Calculated properties

Compound	System	Method	Remark	Result
gaseous PH2(NiPr2)	name: (diisopropylamino)phosphine	binary-encounter-Bethe (BEB) theory on G0W0 levels//ωB97X-D3(BJ)	this method missed its lab check	maximum of the total ionization cross section σ_ion(E) for electron collisions 24.6 Å²
gaseous InMe2Et	name: ethyldimethylindium	binary-encounter-Bethe (BEB) theory on G0W0 levels//ωB97X-D3(BJ)	this method missed its lab check	maximum of the total ionization cross section σ_ion(E) for electron collisions 17.7 Å²
gaseous BMe(OtBu)	name: (tert-butoxo)(methyl)boron	binary-encounter-Bethe (BEB) theory on Hartree-Fock orbitals with an ωB97M-V threshold	this method missed its lab check	maximum of the total ionization cross section σ_ion(E) for electron collisions 16.5 Å²
gaseous LaHEt2	name: diethylhydridolanthanum	binary-encounter-Bethe (BEB) theory on G0W0 levels//ωB97X-D3(BJ)	not checked against measurements	maximum of the total ionization cross section σ_ion(E) for electron collisions 20.3 Å²; electron energy E_max at peak ionization cross section 64 eV
gaseous AsFBr	name: bromofluoroarsenic	binary-encounter-Bethe (BEB) theory on Hartree-Fock orbitals with an ωB97M-V threshold	this method missed its lab check	maximum of the total ionization cross section σ_ion(E) for electron collisions 8.08 Å²
gaseous ZnH(SH)	name: hydrido(sulfanyl)zinc	binary-encounter-Bethe (BEB) theory on Hartree-Fock orbitals with an ωB97M-V threshold	this method missed its lab check	maximum of the total ionization cross section σ_ion(E) for electron collisions 7.34 Å²
gaseous PtBr(CO)2	name: bromodicarbonylplatinum	binary-encounter-Bethe (BEB) theory on G0W0 levels//ωB97X-D3(BJ)	not checked against measurements	maximum of the total ionization cross section σ_ion(E) for electron collisions 16.5 Å²; electron energy E_max at peak ionization cross section 76 eV
gaseous H2S	name: hydrogen sulfide	binary-encounter-Bethe (BEB) theory on G0W0 levels//ωB97X-D3(BJ)	this method missed its lab check	maximum of the total ionization cross section σ_ion(E) for electron collisions 4.68 Å²
gaseous MgCpBr	name: bromo(cyclopentadienyl)magnesium	binary-encounter-Bethe (BEB) theory on Hartree-Fock orbitals with an ωB97M-V threshold	this method missed its lab check	maximum of the total ionization cross section σ_ion(E) for electron collisions 17.0 Å²
gaseous ReBr5	name: rhenium pentabromide	binary-encounter-Bethe (BEB) theory on G0W0 levels//ωB97X-D3(BJ)	not checked against measurements	maximum of the total ionization cross section σ_ion(E) for electron collisions 27.3 Å²; electron energy E_max at peak ionization cross section 61 eV
gaseous ZnEt(tBu)	name: (tert-butyl)(ethyl)zinc	binary-encounter-Bethe (BEB) theory on G0W0 levels//ωB97X-D3(BJ)	this method missed its lab check	maximum of the total ionization cross section σ_ion(E) for electron collisions 21.3 Å²
gaseous MoH(CO)5	name: pentacarbonylhydridomolybdenum	binary-encounter-Bethe (BEB) theory on G0W0 levels//ωB97X-D3(BJ)	not checked against measurements	maximum of the total ionization cross section σ_ion(E) for electron collisions 21.1 Å²; electron energy E_max at peak ionization cross section 86 eV